DFT results

MgRhSb (#216) by r2SCAN => Drude plasma energy ħΩ_p 6.72 eV, RMS Fermi velocity 7.87 ×10⁵ m/s, figure of merit ρ<sub>0λ</sub> 8.80 ×10⁻¹⁶ Ω m²
HfTa2Pd9 (I4/mmm) by r2SCAN => interband imaginary permittivity ε″ at 3 eV 28, interband imaginary permittivity ε″ at 5 eV 10
BaHoIO6 (P312) by r2SCAN => m<sub>e</sub>* in the ab plane 0.60 m0, electron effective mass along c 0.66 m0
RbGa(SeO<sub>4</sub>)<sub>2</sub> (#147) by r2SCAN => absolute value of eQV_zz/h at the gallium nucleus 2.73 MHz, highest nuclear quadrupole resonance frequency of gallium 1.36 MHz, V<sub>zz</sub>(Se) -7.10 ×10²¹ V/m², Se-site field-gradient asymmetry parameter 0.00
Pd<sub>8</sub>Te<sub>2</sub>Se (#12) by r2SCAN => selenium 4p occupation number per atom 4.3, Se 4p-band center vs. E<sub>F</sub> (occupied states) -4.95 eV
MnNiPtAl (#119) by r2SCAN => shear modulus of elasticity 67.7 GPa, modulus of elasticity 180 GPa, Poisson's ratio 0.33, mass per unit volume 10.4 g/cc, bulk modulus 173 GPa, universal anisotropic index 2.3
HfFe<sub>4</sub>B<sub>2</sub> (#136) by r2SCAN => unscreened free-carrier plasma energy ħω_p 3.82 eV, minimum principal-axis bare plasma energy ħω_p,min 3.71 eV, lowest-energy plasmon 20.36 eV, −ε<sub>1</sub>/ε<sub>2</sub> at 633 nm 0.15, solar absorptance of an opaque sample 40 %, luminous transmittance of a 10 nm thick film 23 %
KCa2(HPO4)(H2PO4)3·2H2O (P1) by GW (G₀W₀@r²SCAN) => computed smallest valence-to-conduction band separation at the same k-point 9.03 eV, QP weight at the VBM 0.81, quasiparticle weight at the conduction band minimum 0.88
CuMg<sub>30</sub>NbO<sub>32</sub> (#123) by r²SCAN shifted to the HSE06 gap => n<sub>o</sub>(589 nm) 1.74, refractive index n<sub>c</sub> at 589 nm 1.79
Sc<sub>2</sub>NiRhAl<sub>4</sub> (#38) by r2SCAN => width of the photon-energy range with hyperbolic dispersion 0.00 eV, mean ε2 over 800–2500 nm (interband only, no Drude term) 32
MgPt<sub>4</sub>Zn<sub>8</sub> (#139) by r2SCAN => reflectivity (450 nm) 47 %, reflectivity (550 nm) 62 %, reflectivity (633 nm) 71 %, reflectivity (650 nm) 72 %
Ni8RhSe8 (Fm-3m) by r2SCAN => B<sub>0</sub> 106 GPa